{"formula": "La5Si3N9", "sg": "Cmce", "case": "(110) surface, ending in half a plane of La4N4 over La", "xc": "DFT (r2SCAN)", "E_surf [J m-2]": 1.49}
{"formula": "Zr6O2N", "sg": "Pnnm", "case": "(010) surface, ending in Zr over 2 Zr", "xc": "DFT (r2SCAN)", "E_surf [J m-2]": 2.06}
{"formula": "(010) lithium aluminum chloride surface", "sg": "P21/c", "case": "terminated by Li over Cl", "xc": "DFT (r2SCAN)", "E_surf [J m-2]": 0.11}
{"formula": "(10-11) 2H-cuprous aluminate surface", "sg": "P63/mmc", "case": "terminated by a half layer of Al over O", "xc": "DFT (r2SCAN)", "E_surf [J m-2]": 1.77}
{"formula": "CaGaGe", "sg": "P63/mmc", "case": "(10-14) surface, ending in Ga over Ge, Ge, Ga and 4 Ca", "xc": "DFT (r2SCAN)", "E_surf [J m-2]": 0.68}
{"formula": "Ca3MgSi2O8", "sg": "P21/c", "case": "(101) surface, ending in Ca over Ca2O2", "xc": "DFT (r2SCAN)", "E_surf [J m-2]": 1.22}
{"formula": "GaVO4", "sg": "Cmcm", "case": "(011) surface, ending in 3 O over O", "xc": "DFT (r2SCAN)", "E_surf [J m-2]": 0.60}
{"formula": "(001) Mg3Pd4Ga surface", "sg": "I4/mmm", "case": "terminated by a half layer of MgGa over 2 Pd", "xc": "DFT (r2SCAN)", "E_surf [J m-2]": 1.52}
{"formula": "(210) tetragonal TiSnO3 surface", "case": "terminated by a half layer of SnO over TiO2", "xc": "DFT (r2SCAN)", "E_surf [J m-2]": 0.65}
{"formula": "(1-10) KAlAs2O7 surface", "sg": "P-1", "case": "terminated by 2 O over 2 O and Al", "xc": "DFT (r2SCAN)", "E_surf [J m-2]": 0.72}
{"formula": "(131) SrMg4Ga2 surface", "sg": "Cmmm", "case": "terminated by Ga over 2 Mg", "xc": "DFT (r2SCAN)", "E_surf [J m-2]": 0.75}
{"formula": "(1-10) Cs2Al2O(PO4)2 surface", "sg": "P-1", "case": "terminated by O over Cs and P", "xc": "DFT (r2SCAN)", "E_surf [J m-2]": 0.52}
{"formula": "Cu2GaCrO4", "sg": "P-3m1", "case": "(10-11) surface, ending in half a plane of O over half a plane of CuO, half a plane of Cr, half a plane of CuO, half a plane of O and Ga", "xc": "r2SCAN+U", "E_surf [J m-2]": 1.42}
{"formula": "C12H16CaK2N12O16", "sg": "C2/m", "case": "(11-1) surface, ending in H over O", "xc": "r2SCAN+rVV10", "E_surf [J m-2]": 0.22}
{"formula": "(0001) nickel germanide surface", "sg": "P63/mmc", "case": "terminated by a half layer of Ge over Ni", "xc": "DFT (r2SCAN)", "E_surf [J m-2]": 2.02}
{"formula": "(100) α-tin monoselenide surface", "sg": "Pnma", "case": "terminated by Sn over Se", "xc": "r2SCAN+rVV10", "E_surf [J m-2]": 0.27}
{"formula": "(0001) Sr5Al9 surface", "sg": "R-3m", "case": "terminated by a half layer of Sr over Al", "xc": "DFT (r2SCAN)", "E_surf [J m-2]": 0.62}
{"formula": "(21-1) In7GaO12 surface", "sg": "C2/c", "case": "terminated by 3 O over 2 O", "xc": "DFT (r2SCAN)", "E_surf [J m-2]": 0.97}
{"formula": "(24-1) Zr2CO surface", "sg": "C2/c", "case": "terminated by Zr2CO over Zr2CO", "xc": "DFT (r2SCAN)", "E_surf [J m-2]": 1.60}
{"formula": "(01-12) 3R-silver nickelate surface", "case": "terminated by O over AgNi", "xc": "DFT (r2SCAN)", "E_surf [J m-2]": 0.70}
{"formula": "(001) Tm2Al3Si2 surface", "sg": "C2/m", "case": "terminated by a half layer of Al over Al and Tm", "xc": "DFT (r2SCAN)", "E_surf [J m-2]": 1.22}
{"formula": "(010) brookite titania surface", "case": "terminated by O over Ti", "xc": "DFT (r2SCAN)", "E_surf [J m-2]": 1.20, "expt.": "TiO2 (brookite, Pbca): mean surface energy 1 J/m² (calorimetry)"}
{"formula": "(112) TaMn2B4 surface", "sg": "Immm", "case": "terminated by B over MnB", "xc": "DFT (r2SCAN)", "E_surf [J m-2]": 2.44}
{"formula": "(101) Na3MgHP2O8 surface", "sg": "P-1", "case": "terminated by a half layer of NaH over NaO", "xc": "DFT (r2SCAN)", "E_surf [J m-2]": 0.52}